The etch step (*Si)2(*SiF)SnF + HF(g) → (*Si)(*SiF)SnF2 + *SiH (HF breaking the Sn-Si back bond; Sn in place of the reacting Si atom) on Si(100)-(2×1):F with one F per dimer atom (1.18 nm² supercell) was studied in HSE06-D3(BJ)//r²SCAN+rVV10 (remark: not checked against measurements), where its ΔE$_{ads}$ prior to reaction (< 0 when bound) equals -0.55 eV and its product energy relative to the separated reactants equals 0.33 eV.